{"compound": "Hf₃Co₂Si₄ (110) surface", "space_group": "C2/m", "system": "film thickness 7.1 Å", "method": "DFT (r2SCAN)", "surface energy σ [J/m²]": 2.1}
{"compound": "AlSrSiH", "system": "film with its surfaces parallel to the (11-20) planes, ~8 Å thick", "method": "HISS", "computed energy band gap [eV]": 1.0}
{"compound": "CdCu₂SiS₂Te₂ (110) surface", "space_group": "Fmm2", "system": "film thickness 8.6 Å", "method": "DFT (PBEsol)", "CBM depth below vacuum [eV]": 4.9}
{"compound": "Nb₃HfC₂N₂", "space_group": "Cm", "system": "neutral antisite C on the N sublattice (next to 2 Hf and 4 Nb), 32-site supercell", "method": "DFT (r2SCAN)", "electronic density of states near the Fermi level (within about 0.4 eV) [states/eV per atom]": 0.345}
{"compound": "Be₈S₇O", "space_group": "Imm2", "method": "MVS", "optical absorption threshold at 10 per micron [eV]": 5.845, "reflectance (589 nm) [%]": 14.64, "n(589 nm)": 2.239, "imaginary refractive index (589 nm)": 0.000, "n(193 nm)": 3.350, "imaginary refractive index (193 nm)": 0.421}
{"compound": "W2B", "space_group": "I4/mcm", "system": "Ga substituting for B, 1 in 8", "method": "hybrid DFT (HSE06)", "electronic density of states near the Fermi level (within about 0.4 eV) [states/eV per atom]": 0.415}
{"compound": "CoCuSi", "space_group": "P-62m", "method": "DFT (PBEsol)", "formation energy [eV/atom]": -0.3}
{"compound": "MoW₂Ta₂Si₁₀", "space_group": "Fmm2", "system": "neutral antisite Mo on the Ta sublattice (site 1 of 2), pure-element reservoirs, 45-atom supercell", "method": "hybrid DFT (HSE06)", "remark": "doubtful: it includes the strain energy of another functional's geometry", "E_form [eV]": -0.2}
{"compound": "ordered In₀.₅Ga₀.₅Se", "space_group": "Pmma", "system": "Cd substitutional on In, 1 in every 8 substituted", "method": "PBEsol+D3(BJ)", "remark": "doubtful: the moment doesn't fit the electron count, so bands are partly filled on this k-mesh", "net μ_spin per cell [Bohr magnetons]": 0.555, "largest single-site spin moment (m_max) [Bohr magnetons]": 0.025}
{"compound": "Sn₆AuPd₈", "space_group": "R-3", "system": "Pt substitutional on Pd (12-fold site), 1 in every 16 substituted", "method": "DFT (PBEsol)", "electronic density of states near the Fermi level (within about 0.4 eV) [states/eV per atom]": 0.394}
{"compound": "InZnSc", "space_group": "P6₃mc", "method": "MACE-MPA-0 (machine-learned potential)", "elastic stiffness constant C44 [GPa]": 54.68, "isotropic Poisson ratio (VRH)": 0.231, "isotropic aggregate V_P [km/s]": 4.698, "speed of sound (shear waves, polycrystal) [km/s]": 2.779, "θ_D from elastic constants [K]": 335.4}
{"compound": "ordered Ta₀.₅Nb₂.₅Ir", "space_group": "P-4m2", "system": "Hf substitutional on Nb (site 2 of 2), 1 in every 20 substituted", "method": "DFT (r2SCAN)", "electronic density of states near the Fermi level (within about 0.4 eV) [states/eV per atom]": 0.628}